At the scalar-relativistic r²SCAN level, an isolated pair of neutral Na and Ge atoms (lowest electronic state found, spin-unrestricted) shows an expectation value of S² (1 Å apart) of 0.76, an expectation value of S² (1.1 Å apart) of 0.76, an expectation value of S² (1.2 Å apart) of 0.76, an expectation value of S² (1.3 Å apart) of 3.75, an expectation value of S² (1.4 Å apart) of 3.75 and an expectation value of S² (1.5 Å apart) of 3.75.
At the DFT (r2SCAN) level, a substitutional C impurity at the O site (C_O) in corundum (alumina) (charge -1, C2 symmetry, local vibrational mode: the 2nd highest of 2) (remark: its lab check passed, but had no case like this; may lie within the host's longitudinal optical band) shows a harmonic wavenumber of 888 cm-1.
According to DD-PBE0, interstitial molecular O2 in amorphous indium gallium oxide (In:Ga = 1:5) (at a site beside a void where it rests at charge 0 as a triplet O2 molecule, with O bonded to no metal, and O bonded to no metal) (remark: a learned potential made the glass; not checked against measurements, and a related check on crystals missed; one site in one model; includes a lasting rearrangement of the glass) has a transition level below conduction band (0/-2) of 1.24 eV, a transition level below conduction band (0/-1) of 1.44 eV and a transition level below conduction band (-1/-2) of 1.05 eV.
According to ωB97M-V/SMD//B3LYP-D4, the Si(NH2)(OH)2-NH2 + H2O reaction in aqueous solution (Si–N cleavage, silicon nitride cluster model) (3 further explicit waters, in pure water, associative path) (remark: this method missed its lab check) has an electronic energy of the third intermediate relative to the separated reactants (adduct) of -75.5 kJ/mol, an electronic energy of the fourth transition state relative to the separated reactants (Si-N breaks) of -58.3 kJ/mol and an electronic energy of the product complex relative to the separated reactants of -88.6 kJ/mol.
At the optB88-vdW//rev-vdW-DF2 level, an adlayer of atomic B on Ir(211) (1.09 nm² cell) (remark: at best metastable in rev-vdW-DF2; lies above a mixture of thinner and denser layers in rev-vdW-DF2) shows a mean formation energy per adsorbate (7.3 per nm², against BH3(g) and H2(g)) of -1.41 eV.
According to DFT-PBEsol, the band of the symmetric C-H stretch of CH3 bonded to O (2 modes per cell) at the reacting site after the step O-H* + Si(nPr)(OMe)3 → O-Si(nPr)(OMe)2* + MeOH on OH-terminated α-cristobalite SiO2(101) with 4.9 single Si-OH groups per nm² (1.6 nm² cell) (remark: not checked against measurements; the product may have lower forms; rough, from few k-points) has an infrared intensity (per cell, summed over both in-plane directions) of 69 km/mol.
According to DFT (r2SCAN), near-interface regular oxygen atom, a-Al2O3 on a-InGaZn4O7 (3.8 Å into the amorphous InGaZn4O7 from interface 2, total charge +1, reaction: among the atoms of O-H, a step that breaks Zn-O, Zn-O and O-H and forms Zn-O and O-H) (remark: one path at one site in one model; a more direct path may be much lower; not checked against measurements) has a forward barrier of 1.14 eV and a reverse barrier of 0.68 eV.
According to DFT (r2SCAN), an interstitial C atom (C_i) in β-silicon nitride (P63/m) (charge +2, Cs symmetry, atom: the defect's C, with 2 N and 2 Si as neighbours) (remark: the structure may be metastable in r2SCAN) has a single-atom (Einstein) wavenumber (stiffest axis, with all other atoms held) of 986 cm-1, a single-atom (Einstein) wavenumber (middle axis, with all other atoms held) of 893 cm-1 and a single-atom (Einstein) wavenumber (softest axis, with all other atoms held) of 535 cm-1.